[r2SCAN+SOC] Au8Sb (I4/mmm, tetragonal), (100) facet, 8.9 Å slab: calculated bandgap = 0.00 eV
[DD-RSH-CAM] PtN2O2 (R-3m, rhombohedral): calculated largest energy gap near the Fermi level = 4.669 eV, calculated electronic gap between occupied and empty levels = 4.669 eV
[r2SCAN+D3(BJ)-ATM] Sc3Zr (P63/mmc), (0001) surface, 5.1 Å film: density of states within about 0.2 eV of the Fermi energy = 1.730 states/eV per atom
[SevenNet-0 (machine-learned potential)] ZrTiAs2 (R3m), neutral Ti vacancy, 28-atom cell, from the pure elements: formation energy = 1.69 eV
[HSEsol] Y2PdGa7 (P-4m2, tetragonal), neutral antisite Ga on the Y sublattice, cell size N_atoms = 30: density of states within about 0.4 eV of the Fermi energy = 0.248 states/eV per atom
[r2SCAN+D3(BJ)-ATM+SOC] V5Ge (Cmmm, orthorhombic), (100) facet, 4.1 Å slab: calculated bandgap = 0.00 eV
[DFT (r2SCAN)] Sr2Pd2In3 (C2/m, monoclinic), (001) facet, 7.0 Å slab (remark: doubtful): density of states within about 0.2 eV of the Fermi energy = 0.770 states/eV per atom
[evGW0@r2SCAN] CaIrO3-type MgSiO3: calculated largest energy gap near the Fermi level = 8.158 eV, calculated electronic gap between occupied and empty levels = 8.158 eV; vs experiment: MgSiO3 (enstatite, Pbca): band gap = 8.8 eV (300 K, normal-incidence specular reflectance)
[DFT (r2SCAN)] YCo9Si2 (I41/amd, tetragonal): density of states within about 0.4 eV of the Fermi energy = 0.949 states/eV per atom, spin polarization ratio near the Fermi energy = -54.37 %, highest spin magnetic moment among all atomic sites = 1.404 Bohr magnetons
[vdW-DF2] Y12Ni6Sn (Im-3, cubic), neutral Y vacancy, 38-atom supercell, elemental reference states (remark: doubtful: it includes the strain energy of another functional's geometry): formation energy = 1.75 eV
[HISS] WMoSe4 (P-6m2), Ga substituting for W, 1 in 4: calculated electronic gap between occupied and empty levels = 0.286 eV, highest spin magnetic moment among all atomic sites = 0.585 Bohr magnetons
[optB86b-vdW] ordered BeHg0.5Zn1.5Te3 (Cm, monoclinic): calculated largest energy gap near the Fermi level = 1.083 eV, calculated electronic gap between occupied and empty levels = 1.083 eV